First-principles data

LiIr2AgO6 in R3, rhombohedral by MACE-MPA-0 (machine-learned potential) -> cell volume per atom 11 Å^3/atom
BaMgGa4 in P6/mmm, hexagonal by SCAN+rVV10 -> cell volume per atom 22 Å^3/atom